Calculated properties

With GGA-PBEsol, we obtain for Ti7C2N5 (space group #12) (C2/m chemical order, 48% hetero-pairs) an enthalpy of formation of -1.6 eV/atom.
With PBE+U, we obtain for NaLaCo2F8 (space group #97) an enthalpy of formation of -3.1 eV/atom.